First-principles data

RPBE ΔSCF on r2SCAN+rVV10 geometries run on adsorbate-free Rh(111), surface Rh atom (bonded to 9 Rh, and to C of the adsorbate; 0.2 Å above the adsorbate-free surface's top heavy atom; one of 2 alike) beside intact adsorbed CoCp(CO)2, 1.01 nm⁻² coverage (remark: its lab check passed, but had no case like this; at best metastable, as a reacted form is lower) finished: core-level Rh 3d5/2 binding energy (from the Fermi level, calibrated to one measured line) = 307.30 eV, core-level Rh 3d5/2 binding-energy shift (relative to the substrate's own line) = 0.08 eV